Computed values

* the gas-phase silylation HfI4 + SiHCl3 → Hf(SiCl3)I3 + HI: ωB97X-D3(BJ) bond length r(Hf–I) (reactant 1, reacting bond) 2.64 Å, Mayer bond order of the reacting Hf-I bond in the first reactant 1.26, atomic charge of Hf in the first reactant from Hirshfeld population analysis 0.39 e, reacting H-Si bond distance in reactant 2 1.47 Å, Mayer bond order (MBO) of the reactive H–Si bond in the second reactant 0.94